HSE06 (relaxed in HSE06) predicts that one added water molecule (whole or as two hydroxyls) in amorphous Ga-Zn oxide (Ga:Zn = 2:1) (at a site beside a void where it rests at charge 0 as two hydroxyls, with O bonded to Ga at 1.87 Å, Zn at 2.12 Å, and O bonded to Ga at 1.92 Å, Zn at 2.05 Å, Zn at 2.16 Å) (remark: a learned potential made the glass; not checked against measurements, and a related check on crystals missed; one site in one model; includes a lasting rearrangement of the glass) has an energy of the hydroxyl pair with respect to the undissociated molecule of -0.20 eV.

HISS predicts that one added water molecule (whole or as two hydroxyls) in amorphous In-Ga oxide (In:Ga = 3:1) (at a site beside a void where it rests at charge 0 as two hydroxyls, with O bonded to Ga at 1.85 Å, In at 2.14 Å, and O bonded to In at 2.13 Å, In at 2.63 Å) (remark: a learned potential made the glass; not checked against measurements, and a related check on crystals missed; one site in one model) has an energy of the hydroxyl pair with respect to the undissociated molecule of -0.11 eV.

hybrid DFT (HSE06) predicts that one added water molecule (whole or as two hydroxyls) in amorphous Ga-Zn oxide (Ga:Zn = 1:5) (mean over sites beside voids) (remark: a learned potential made the glass; not checked against measurements, and a related check on crystals missed) has an energy of the hydroxyl pair with respect to the undissociated molecule of -0.72 eV.

HISS gives one added water molecule (whole or as two hydroxyls) in amorphous In-Ga-Zn oxide (In:Ga:Zn = 2:1:1) (at a site beside a void where it rests at charge 0 as two hydroxyls, with O bonded to Zn at 2.06 Å, In at 2.11 Å, and O bonded to Ga at 1.85 Å, Zn at 2.04 Å) (remark: a learned potential made the glass; not checked against measurements, and a related check on crystals missed; one site in one model) an energy of the hydroxyl pair with respect to the undissociated molecule of -0.63 eV.

DFT (r2SCAN) predicts that absorbed moisture (a single H2O, molecular or as two -OH groups) in amorphous indium-gallium-zinc oxide with a metal atom ratio of 2:3:1 (at a site beside a void where it rests at charge 0 as a whole molecule, with O bonded to In at 2.26 Å) (remark: a learned potential made the glass; not checked against measurements, and a related check on crystals missed; one site in one model) has an energy of the hydroxyl pair with respect to the undissociated molecule of 0.05 eV.

DFT (r2SCAN) gives an extra H2O (molecular or dissociated to form two hydroxyls) in amorphous Ga₂O₃ (at a site beside a void where it rests at charge 0 as two hydroxyls, with O bonded to Ga at 1.88 Å, Ga at 1.95 Å, and O bonded to Ga at 1.99 Å, Ga at 2.03 Å) (remark: a learned potential made the glass; not checked against measurements, and a related check on crystals missed; one site in one model; includes a lasting rearrangement of the glass) an energy of the hydroxyl pair with respect to the undissociated molecule of -0.40 eV.

HISS gives absorbed moisture (a single H2O, molecular or as two -OH groups) in amorphous indium-gallium-zinc oxide with a metal atom ratio of 1:3:6 (at a site beside a void where it rests at charge 0 as two hydroxyls, with O bonded to Zn at 2.01 Å, Zn at 2.22 Å, In at 2.28 Å, and O bonded to Ga at 2.06 Å, In at 2.17 Å, In at 2.20 Å) (remark: a learned potential made the glass; not checked against measurements, and a related check on crystals missed; one site in one model) an energy of the hydroxyl pair with respect to the undissociated molecule of -0.69 eV.

HISS predicts that one added water molecule (whole or as two hydroxyls) in amorphous In-Zn oxide (In:Zn = 1:5) (at a site beside a void where it rests at charge 0 as two hydroxyls, with O bonded to Zn at 1.98 Å, Zn at 2.01 Å, In at 2.25 Å, and O bonded to Zn at 1.98 Å, In at 2.24 Å) (remark: a learned potential made the glass; not checked against measurements, and a related check on crystals missed; one site in one model) has an energy of the hydroxyl pair with respect to the undissociated molecule of -0.91 eV.